Computed values

crystal  symmetry  system  functional  E$_{surf}$ [J m-2]
Ta4FeSi  P4/mcc  (101) surface  r2SCAN  2.78
WMoO6  P-43m  (100) surface  r2SCAN  0.45
Mg11Zn4CrS16  I4/mmm  (301) surface  r2SCAN  0.58
triclinic Mn$_{13}$Ge$_2$I$_{24}$  P1  (100) slab  r²SCAN+U+rVV10  0.11
orthorhombic TlBa$_2$InO$_5$  Ima2  (110) slab  r2SCAN  0.97
monoclinic double perovskite strontium yttrium niobate  -  (100) slab  r2SCAN  1.18
LiCa2ZnN  P4/mmm  (221) surface  r2SCAN  0.45
CsAg7Bi8F32  Imm2  (101) surface  r2SCAN  0.30